DFT results

crystal; space group; case; theory; remark; electron work function [eV]
MnFe; P-6m2; (11-20) surface, t_film = 7.3 Å; PBEsol; doubtful; 4.07
Nb₅Cr₄Al; P4/mmm; (110) surface, t_film = 8.8 Å; HSE06; -; 4.68